Simulation summary

| compound | space group | case | functional | electron affinity χ [eV] |
|---|---|---|---|---|
| orthorhombic CdZnTe2 (110) | Pmc21 | 11.5 Å thick | hybrid DFT (HSE06) | 3.5 |
| monoclinic CsSbF4 (100) | C2 | 7.5 Å thick | mBEEF | 2.4 |